First-principles data

compound & space group & system & theory & remark & result \\
\hline
Mo3Al & Pm-3n & argon trapped by the aluminum vacancy, Ar in 12-fold Mo coordination & r²SCAN & not checked against measurements & binding energy of interstitial argon to the vacancy excluding ZPE (positive for attraction) 6.19 eV; interstitial Ar–vacancy binding energy including zero-point energy (positive = attractive) 6.23 eV \\
Ti2N & P42/mnm & Ar trapped at a vacancy of Ti, Ar next to 4 N and 5 Ti & PBEsol on rescaled r2SCAN geometries & not checked against measurements & binding energy of interstitial argon to the vacancy excluding ZPE (positive for attraction) 3.64 eV; zero-point-corrected vacancy binding energy E_bind of interstitial Ar (ZPE from r2SCAN, positive when binding is favorable) 3.65 eV \\
titanium aluminide (TiAl) & P4/mmm & argon trapped by the aluminum vacancy, Ar adjacent to 4 Ti and 4 Al & RPBE on rescaled r2SCAN geometries & not checked against measurements; run without spin, though r2SCAN would give the crystal moments & binding energy of interstitial argon to the vacancy excluding ZPE (positive for attraction) 4.41 eV; zero-point-corrected vacancy binding energy E_bind of interstitial Ar (ZPE from r2SCAN, positive when binding is favorable) 4.42 eV \\